{"formula": "In-doped CaTiO₃ perovskite with 1 In on Ti sites and 1 interstitial hydrogen per 8 f.u.", "case": "lowest arrangement found, stress-free, space group P1", "xc": "r2SCAN+rVV10", "remark": "not checked against measurements", "average length of the bonds to calcium [Å]": 2.450, "shortest Ca–ligand distance [Å]": 2.271, "Ca effective coordination number": 7.3, "maximum Ca displacement from the ideal position [Å]": 0.40, "average length of the bonds to titanium [Å]": 1.943, "shortest Ti–ligand distance [Å]": 1.833}